{"compound": "F-modified hydroxylated m-HfO2(-111) (2.3 terminal + 2.3 bridging OH/nm², 4.6 OH/nm² replaced by F)", "system": "recoil ejection of Hf from the surface, kick along the outward normal to Hf, 5 Hf-O and 2 Hf-F bonds to the surface, 1.19 Å below the highest atom, 1.31 nm² cell at 0 K, one trajectory at 22.85 eV recoil", "method": "r2SCAN molecular dynamics", "rise in potential energy 10.35 fs into the simulation [eV]": 1.79, "rise in potential energy 22.14 fs into the simulation [eV]": 4.90, "rise in potential energy 35.44 fs into the simulation [eV]": 7.53, "rise in potential energy 48.32 fs into the simulation [eV]": 10.34, "rise in potential energy 67.9 fs into the simulation [eV]": 12.37, "rise in potential energy 95.57 fs into the simulation [eV]": 12.62}